Compound	Space group	System	Method	Computed band gap [eV]	experiment
Li6SbO5I	F-43m	-	DD-r²SCANH	5.3	-
VRhSb (vanadium rhodium antimonide)	F-43m	at 5 GPa	HSE06	0.0	-
NbZr3N4	Pmmm	on the lattice of HfZr3N4	HSE06	0.0	-
CsAgMgTe<sub>2</sub> (cesium silver magnesium telluride)	I-4m2	-	B3LYP	2.9	-
Co<sub>4</sub>SbAs<sub>3</sub>S<sub>4</sub>	P1	-	HSE06	1.6	-
Ba2Ag5BiS6	C2/m	-	HSE06	2.1	-
Al3InN4	P-43m	-	GW (G₀W₀@r²SCAN)	4.1	-
orthorhombic SmNi2P2	Fmmm	-	PBEsol	0.0	-
Na3Ag3Sb2	R-3m	+2% uniaxial strain along [0001]	r²SCAN+rVV10	0.6	-
intermetallic Pt<sub>2</sub>AuZn<sub>3</sub>	P4/mmm	at 4.5 GPa	WC	0.0	-
3R-WS<sub>2</sub>	-	-	LDA (VWN)	1.0	optical gap 2.07 eV (3R)
Kr	P6<sub>3</sub>/mmc	at 1 GPa	HSE06+D3	8.8	Kr (solid, Fm-3m) at ambient pressure: band gap 11.61 eV